Simulation summary

1. C12Cl8N4O2 (space group C2/m): PBEsol theoretical E$_{gap}$ 1.02 eV
2. tantalum (space group Im$\bar{3}$m), under +3.38% shear between [001] and [110]: vdW-DF2 theoretical E$_{gap}$ 0.00 eV [observed: unstrained Ta (Im-3m): band gap = 0 eV (a metal, no gap)]
3. Au$_{8}$In$_{2}$Bi (space group P$\bar{1}$), (100) in-plane biaxial strain of +1.6%: LAK theoretical E$_{gap}$ 0.00 eV
4. HfSeTe (space group Immm), at p = 4.5 GPa: r2SCAN+D3(BJ) theoretical E$_{gap}$ 0.41 eV
5. Sc$_{4}$GeSe$_{3}$ (space group Pmmm): r²SCAN theoretical E$_{gap}$ 0.00 eV
6. C$_{4}$H$_{4}$O$_{2}$ (space group P2$_{1}$): HISS theoretical E$_{gap}$ 5.71 eV
7. Hg$_{3}$HfSe$_{2}$Br$_{6}$ (space group P2$_{1}$/c), under +3.38% shear between [100] and [010]: AM05 theoretical E$_{gap}$ 2.08 eV
8. Cu$_{3}$PSSe$_{3}$ (space group Cm): MN15 (remark: doubtful) theoretical E$_{gap}$ 3.48 eV
9. ordered CaAuAs$_{0.5}$Sb$_{0.5}$ (space group P3m1): N12-SX theoretical E$_{gap}$ 0.00 eV
10. Ti$_{2}$ZrO$_{6}$ (space group P$\bar{3}$m1): HSE06 theoretical E$_{gap}$ 3.03 eV
11. SnZrSe$_{3}$Te (space group Pm): rev-vdW-DF2 theoretical E$_{gap}$ 0.00 eV
12. Ti$_{2}$Nb$_{2}$CoAl$_{7}$ (space group Imm2): vdW-DF theoretical E$_{gap}$ 0.00 eV